DFT results

With HSE, we obtain for a neutral Hf monovacancy (V_Hf) in Hf2TaNbC4 (hafnium tantalum niobium carbide) (space group I4/mmm) (32-atom supercell, referenced to the pure elements) (remark: doubtful: it includes the strain energy of another functional's geometry) an E_form of 7.41 eV. Calculations on a neutral Sn antisite on the Se site (Sn_Se) (site 5 of 5) in Sn2Zr2S3Se5 (space group P3m1) (36-atom supercell, referenced to the pure elements) with DFT-LDA (remark: doubtful: it includes the strain energy of another functional's geometry) yield an E_form of 3.03 eV. Calculations on a neutral Ga-on-Hf antisite (4-fold site) in Hf6ZnGa2 (space group P-62m) (27-atom cell, from the pure elements) with PET-OMat-S (machine-learned potential) (remark: doubtful: it relaxed to a cell whose proportions differ from the given one's by over 8%) yield an E_form of -0.12 eV. Calculations on a neutral Mo interstitial in BaMoO3 (space group P63/mmc) (40-atom cell, from the pure elements) with optPBE-vdW (remark: doubtful: it includes the strain energy of another functional's geometry) yield an E_form of 5.99 eV. With GGA-PBEsol, we obtain for a neutral Hf vacancy in HfNi2As2 (space group P-3m1) (30-atom cell, from the pure elements) an E_form of 3.13 eV. Calculations on a neutral Bi vacancy (6-fold site) in ScBi3O6 (space group P21/c) (40-atom cell, from the pure elements) with SevenNet-0 (machine-learned potential) yield an E_form of 2.93 eV. Calculations on a neutral In antisite on the Ga site (In_Ga) (next to 3 As and 1 P) in Ga2In3P2As3 (space group Cm) (30-atom supercell, referenced to the pure elements) with WC (remark: doubtful: it includes the strain energy of another functional's geometry) yield an E_form of 0.33 eV. With GGA-PBEsol, we obtain for a neutral Nb-on-Ti antisite in TiNb3CN3 (space group Pm-3m) (32-atom cell, from the pure elements) an E_form of 1.34 eV. With HSE, we obtain for a neutral Ge antisite on the Au site (Ge_Au) (4-fold site) in Ba2Au6Ge3 (barium gold germanide) (space group P31m) (33-atom supercell, referenced to the pure elements) (remark: doubtful: it includes the strain energy of another functional's geometry) an E_form of -0.01 eV. With r²SCAN, we obtain for a neutral In-on-Pd antisite (site 3 of 3) in Ba2Pd4InSn3 (space group P-4m2) (30-atom cell, from the pure elements) an E_form of 0.61 eV. With TM, we obtain for a neutral Au monovacancy (V_Au) in Y3AuAl3Si2 (yttrium gold aluminum silicide) (space group P31m) (54-atom supercell, referenced to the pure elements) (remark: doubtful: it includes the strain energy of another functional's geometry) an E_form of 1.34 eV. With r2SCAN+SOC, we obtain for a neutral Te antisite on the Se site (Te_Se) in GaNb4Te6Se2 (space group Imm2) (26-atom supercell, referenced to the pure elements) (remark: doubtful: it includes the strain energy of another functional's geometry) an E_form of 0.88 eV. Calculations on a neutral Mg antisite on the Ag site (Mg_Ag) in intermetallic Ba4MgAg2 (space group P63/mmc) (42-atom supercell, referenced to the pure elements) with PET-OMAD-S (machine-learned potential) yield an E_form of 0.31 eV. Calculations on a neutral Sb-on-In antisite (site 4 of 6) in In6Al2P7Sb (space group R3m) (48-atom cell, from the pure elements) with r2SCAN+D3(BJ)-ATM yield an E_form of 1.47 eV. With GGA-PBEsol, we obtain for a neutral Ag-on-Na antisite (site 2 of 2) in Na2AgSbBr6 (space group R3) (40-atom cell, from the pure elements) an E_form of 2.66 eV. With BEEF-vdW, we obtain for a neutral Pb monovacancy (V_Pb) in intermetallic YbPb (space group P4/mmm) (supercell of 32 atoms, under lead-rich conditions) (remark: doubtful: it includes the strain energy of another functional's geometry) an E_form of 1.23 eV. Calculations on a neutral Ta vacancy in TaNb5As3P3 (space group Imm2) (48-atom cell, from the pure elements) with HSE (remark: doubtful: it includes the strain energy of another functional's geometry) yield an E_form of 4.32 eV. Calculations on a neutral Ga-on-P antisite (next to 4 In) in In2GaP3 (space group Pmn21) (24-atom cell, from the pure elements) with MACE-MPA-0 (machine-learned potential) yield an E_form of 1.30 eV. With SevenNet-l3i5 (machine-learned potential), we obtain for a neutral Ta monovacancy (V_Ta) (next to 3 Se and 3 Te) in WTaSe2Te2 (space group P3m1) (36-atom supercell, referenced to the pure elements) (remark: doubtful: it includes the strain energy of another functional's geometry) an E_form of 2.02 eV. With r²SCAN, we obtain for a neutral O interstitial (O_i) in Sc4H11F (space group Cm) (32-atom supercell, referenced to the pure elements) an E_form of -3.34 eV. With r2SCAN+rVV10, we obtain for a neutral Ni monovacancy (V_Ni) in LaNiAgSi2 (lanthanum nickel silver silicide) (space group P4/nmm) (30-atom supercell, referenced to the pure elements) an E_form of 2.31 eV. Calculations on a neutral Zn monovacancy (V_Zn) (site 2 of 3) in Zn6S5Te (space group C2) (36-atom supercell, referenced to the pure elements) with r²SCAN yield an E_form of 4.10 eV. With HSE, we obtain for a neutral Mg monovacancy (V_Mg) in Sr3MgP (strontium magnesium phosphide) (space group Pm-3m) (40-atom supercell, referenced to the pure elements) (remark: doubtful: it includes the strain energy of another functional's geometry) an E_form of 0.32 eV. With PET-OMAD-S (machine-learned potential), we obtain for a neutral Al monovacancy (V_Al) (site 3 of 3) in intermetallic CuAl5 (space group P-6m2) (supercell of 24 atoms, under copper-rich conditions) an E_form of 0.69 eV. Calculations on a neutral Hg monovacancy (V_Hg) (next to 1 Se and 3 Te) in ZnHg2SeTe2 (space group P3m1) (24-atom supercell, referenced to the pure elements) with SevenNet-l3i5 (machine-learned potential) yield an E_form of 0.62 eV. Calculations on a neutral Ti monovacancy (V_Ti) in ScTiN (scandium titanium nitride) (space group Pnma) (24-atom supercell, referenced to the pure elements) with HSE (remark: doubtful: it includes the strain energy of another functional's geometry) yield an E_form of 2.90 eV. With GGA-PBEsol, we obtain for a neutral Ni vacancy in Bi2MnNiO6 (space group P21/c) (40-atom cell, from the pure elements) an E_form of 1.19 eV. Calculations on a neutral Ru vacancy (next to 8 Al) in TiRu3Al2 (space group P4/mmm) (24-atom cell, from the pure elements) with r2SCAN+D3(BJ)+SOC yield an E_form of 1.84 eV. Calculations on a neutral Zn self-interstitial (Zn_i) in intermetallic RhZnSn (space group F-43m) (24-atom supercell, referenced to the pure elements) with r2SCAN+SOC yield an E_form of 0.11 eV. Calculations on a neutral Al monovacancy (V_Al) in BiRu2AlO6 (bismuth ruthenium aluminum oxide) (space group R3) (40-atom supercell, referenced to the pure elements) with r²SCAN yield an E_form of 5.81 eV. Calculations on a neutral S monovacancy (V_S) in Zn4SSe3 (space group Cm) (32-atom supercell, referenced to the pure elements) with GGA-PBEsol yield an E_form of 3.67 eV. Calculations on a neutral Rh antisite on the Ga site (Rh_Ga) in intermetallic RhPdZnGa (space group P4mm) (32-atom supercell, referenced to the pure elements) with r²SCAN yield an E_form of 1.51 eV.